## Mg2Be6PoTe7 [P-4m2, #115]
r2SCAN+rVV10 results
calculated VBM–CBM gap: 1.9 eV

## Sm2Ni2Si2I [P-4m2, #115]
the free ion's multiplets results
effective magnetic moment of the free f ion at 300 K: 1.6 Bohr magnetons

## Ti13Sn8N7 [R3m, #160], (0001) facet
r²SCAN results
surface energy per unit area: 0.4 J/m2

## NaSc6N2 [P-3m1, #164]
a learned potential, on slabs that it relaxed and DFT didn't results
weighted surface energy ⟨γ⟩ from the Wulff construction (slabs optimised with an ML potential, not with DFT): 0.95 J/m2
area fraction of the dominant facet family in the Wulff shape (MLIP-relaxed slabs, no DFT relaxation): 49 %
equilibrium morphology flatness from MLFF-optimised slabs without DFT re-optimisation: 2.14
elongation of the Wulff polyhedron based on surface slabs relaxed by a machine-learned force field instead of DFT: 1
sphericity Ψ of the Wulff construction from slabs optimized with a machine-learned interatomic potential and not with DFT: 0.82

## Th3(BO3)4 [I-43d, #220]
HSE results
calculated VBM–CBM gap: 4.6 eV

## PtGeO4 [Cmmm]
r²SCAN results
net spin moment: 0.0 μB per atom

## HfSiO4 [I41/amd]
r2SCAN+rVV10 results
crystal density: 6.99 g cm⁻³
ΔE vs. competing phases: -50 meV/atom
cohesive energy per atom: 7.33 eV/atom
experiment: density 6.976 g/cm³ (hafnon, zircon type, from X-ray cell)

## CsRbIn2Sb2Te2 [P-1]
r2SCAN+rVV10 results
shear modulus μ: 8 GPa
Young's modulus: 21 GPa